| compound | space group | system | functional | remark | result |
|---|---|---|---|---|---|
| AlV4Se8 | F-43m, #216 | substitutional tin on the vanadium site (Sn(V)), 1 out of 8 | vdW-DF-cx | doubtful: the cells may be in different spin or electronic states, so their differences needn't come from the stated change | average DOS within approximately ±0.4 eV of the Fermi level 0.451 states/eV per atom; spin polarization ratio near the Fermi energy 56.83 %; total spin moment ms of the cell 12.12 μ_B; maximum site-projected spin moment 1.959 μ_B |
| NiPd2Ge4 | R-3m, #166 | - | r²SCAN | - | unit cell dimension a 3.861 Å; unit-cell parameter c 26.67 Å; ρ 8.129 g/cc; mean nearest-neighbour (NN) spacing 2.484 Å; minimum distance between any two atoms 2.451 Å |
| PbBi7Ru4 | Cm, #8 | - | GGA-PBEsol | - | bulk modulus B 102 GPa |
| Zn5AuNi6 | P2/m, #10 | (001) face, slab thickness = 6.2 Å | HSE06 | doubtful: it includes the strain energy of another functional's geometry | surface energy γ 1.66 J/m² |
| Al3Ag4MgCa2 | P-4m2, #115 | substitutional titanium on the calcium site (Ti(Ca)), dopant: Ti, 25% | LDA | - | average DOS within approximately ±0.4 eV of the Fermi level 0.502 states/eV per atom; total spin moment ms of the cell 0.000 μ_B; maximum site-projected spin moment 0.000 μ_B |
| KHClI | Pm | Rb substituting for K, 1 in 8 | r²SCAN | - | unit cell dimension a 4.901 Å; unit cell dimension b 4.684 Å; unit-cell parameter c 6.670 Å; mean distance between the dopant and its 6 nearest neighbours 3.566 Å; volume change per atom 1.211 % |
| Mo2V3Nb2 | R-3m, #166 | (0001) face, slab thickness = 12.5 Å | r²SCAN | - | average DOS within approximately ±0.2 eV of the Fermi level 1.113 states/eV per atom |
| Cu2YMg2Ge2 | R-3m, #166 | substitutional indium on the germanium site (In(Ge)), 1 out of 8 | PET-OMAD-S (machine-learned potential) | - | ΔE_sub 0.81 eV |
| W2NbVO10 | P4mm, #99 | neutral vacant oxygen site (Va(O)) (next to 1 V), 28 atoms per supercell, pure elements as reference | r²SCAN+D3(BJ) | doubtful: it includes the strain energy of another functional's geometry | formation energy E_f 3.26 eV |
| Ga2Cd2Au7 | C2/m, #12 | - | GGA-PBEsol | - | ρ 14.49 g/cc; mean nearest-neighbour (NN) spacing 2.719 Å; unit cell dimension a 9.958 Å; unit cell dimension b 9.397 Å; unit-cell parameter c 4.872 Å; lattice angle β of the conventional cell 118.8 deg |
| SrScCuTe3 | P21/m | (010) surface, 4.2 Å film | MS1 | - | CBM depth below vacuum 3.17 eV |
| Al4InZn3Sr2 | P-4m2, #115 | neutral indium on the aluminum site (In(Al)) (site 2 of 3), 30 atoms/cell | BEEF-vdW | - | average DOS within approximately ±0.4 eV of the Fermi level 0.328 states/eV per atom |
| GaNiPdSc | F-43m, #216 | (110) face, slab thickness = 10.9 Å | r²SCAN | - | calculated band gap 0.00 eV |
| Zn4Rh4MgLi3 | Cm, #8 | - | r²SCAN | - | ρ 7.405 g/cc; mean nearest-neighbour (NN) spacing 2.587 Å; unit cell dimension a 5.932 Å; unit cell dimension b 8.354 Å; unit-cell parameter c 6.663 Å; lattice angle β of the conventional cell 102.7 deg |
| InCrHf2 | P4/mmm, #123 | (110) face, slab thickness = 6.9 Å | r²SCAN | - | average DOS within approximately ±0.2 eV of the Fermi level 0.665 states/eV per atom; spin polarization ratio near the Fermi energy -28.87 %; maximum site-projected spin moment 3.399 μ_B |
| Al2Mo3W3 | Pmm2, #25 | substitutional manganese on the tungsten site (Mn(W)) (site 1 of 2), 1 out of 12 | HSE06 | - | average DOS within approximately ±0.4 eV of the Fermi level 0.375 states/eV per atom |
| SrIr6SiAs3 | P-6m2 | neutral Ir vacancy (10-fold site), 33-atom cell, from the pure elements | GGA-PBEsol | - | formation energy E_f 0.58 eV |
| PdIr2Fe | R3m, #160 | (11-20) face, slab thickness = 6.7 Å | HSE06 | - | calculated band gap 0.00 eV |
| Ga2InTe2Se | Cm, #8 | ultrathin sheet, 2L | optB88-vdW | - | effective mass of electrons 0.25 m_0 |
| SnMoV4 | Amm2, #38 | - | MACE-MPA-0 (machine-learned potential) | - | formation energy -0.04 eV/atom |
| GaCuY2 | - | (110) surface slab, around 7 angstroms thick, outermost gallium swapped out for aluminum | r²SCAN | - | average DOS within approximately ±0.2 eV of the Fermi level 0.603 states/eV per atom |
| IrV9 | C2/m, #12 | (010) face, slab thickness = 6.3 Å | GGA-PBEsol | - | average DOS within approximately ±0.2 eV of the Fermi level 1.380 states/eV per atom |
| SnVO2 | R-3m, #166 | (11-20) face, slab thickness = 9.1 Å | GGA-PBEsol | doubtful: the cells may be in different spin or electronic states, so their differences needn't come from the stated change | work function φ 3.82 eV |
| Hf3GeN2 | P63/mmc | neutral Hf interstitial, 48-atom cell | r²SCAN | - | average DOS within approximately ±0.4 eV of the Fermi level 0.307 states/eV per atom |